Calculated properties

Q: What does SevenNet-0 (machine-learned potential) give for ZnHgSeTe in Pmm2 (+1% biaxial strain in the (100) plane, other dimensions held)?
A: The lowest optical phonon frequency at Γ (imaginary shown as negative) is 33.96 cm^-1.

Task: estimate the PBE result for AuNiSn2 in P-6m2 (-3.6% biaxial strain in the (0001) plane, other dimensions held).
Answer: mean distance to the closest neighbouring atom 2.602 angstrom, distance from gold to the closest atom in its first coordination shell 2.683 angstrom and distance from Au to its farthest first-shell neighbor 3.071 angstrom

Task: estimate the HSE06 result for monoclinic GaAl<sub>7</sub>P<sub>8</sub> in Pm, #6.
Answer: computed direct band gap 2.598 eV

Task: estimate the r²SCAN result for Si in C2/m (+0.8% biaxial strain in the (001) plane).
Answer: ΔE vs. the undeformed cell 1.413 meV per atom and average in-plane normal stress (+ tensile, − compressive) 1.338 GPa

Task: estimate the WC+SOC result for a sheet of ZrSSe (+0.8% biaxial strain in its plane).
Answer: harmonic mean of the directional hole effective masses 0.184 m0

Task: estimate the HSE06 result for a two-dimensional (2D) nanosheet of Sc<sub>2</sub>Te<sub>3</sub> (-2% uniaxial strain along the shortest lattice vector).
Answer: valence band maximum below the vacuum level 5.60 eV

Task: estimate the HSE06@PBE result for trigonal CdZnTe<sub>2</sub> in P3m1, #156.
Answer: computed E<sub>g</sub> 1.35 eV

Task: estimate the PBE result for trigonal ScInGaN<sub>3</sub> in P3m1, #156 (+1.5% [1-100] uniaxial strain) (remark: without LO-TO splitting).
Answer: ω<sub>max</sub>(Γ) 640 cm^-1

Q: What does PBEsol give for rhombohedral SrCaNCl in R3m, #160 ((0001)-plane biaxial strain: +3.6%)?
A: The ΔE vs. the undeformed cell is 20.92 meV per atom and the average in-plane normal stress (+ tensile, − compressive) is 4.324 GPa.

Task: estimate the HSE06 result for a two-dimensional (2D) nanosheet of Zn<sub>3</sub>NiBr<sub>8</sub>.
Answer: net magnetization 0.17 Bohr magnetons per atom

Task: estimate the LDA result for a two-dimensional (2D) nanosheet of InGa<sub>5</sub>Te<sub>6</sub>.
Answer: harmonic mean of the directional hole effective masses 0.370 m0

Q: What does PET-OMAD-S (machine-learned potential) give for monoclinic MgZn<sub>3</sub>O<sub>4</sub> in Pm, #6 ((010)-plane biaxial strain: -0.75%)?
A: The ΔE vs. the undeformed cell is 0.854 meV per atom and the average in-plane normal stress (+ tensile, − compressive) is -1.524 GPa.